First-principles data

Formula, Symmetry, Case, Method, Remark, Result
hexagonal wurtzite ZnO having Li on 8.33% of its cation sites and compensating vacancies on 4.17% of its O sites, -, "fully relaxed, single Zn₄₄Li₄O₄₆ SQS, single domain", HSE06, the same calculation in r2SCAN+rVV10 missed its lab check, "33 component of the piezoelectric strain tensor d 10.8 pm/V; 31 component of the piezoelectric strain tensor d -5.1 pm/V; 15 component of the piezoelectric strain tensor d -10.5 pm/V; d33,f of a substrate-clamped film along the c axis 6.03 pm/V"
antipolar orthorhombic (Pbca) ZrO2 with Mn on 6.25% of the cation sites and compensating vacancies on 3.12% of the O sites, -, "stress-free, one quasi-random Zr30Mn2O62 cell", r²SCAN, not checked against measurements, smallest pseudocubic lattice constant 5.038 Å; intermediate-length cell edge in the pseudocubic setting 5.121 Å; longest pseudocubic axis 5.264 Å
zinc-blende GaP, F-43m, "O on P's site, net spin 0 μB at charge +1 and 1 μB at charge 0", HSE06, this level is far from its measurements; such energies were too low in their lab check, "photon energy of vertical emission on electron capture at charge +1, if radiative 0.57 eV; vertical optical transition energy for electron ionization at q = 0 1.30 eV; vertical emission energy for radiative hole capture at charge state 0 0.95 eV; vertical excitation energy from the VBM to the defect level, initial charge state +1 1.69 eV"
fragmentation of adsorbed CH₃C(CH)NCHC into CH₃C(CH)N and CHC adspecies on Si-terminated CoSi₂(111), -, -, optB88-vdW//rev-vdW-DF2, the same calculation in rev-vdW-DF2 missed its lab check, activation barrier relative to the adsorbed reactant 1.35 eV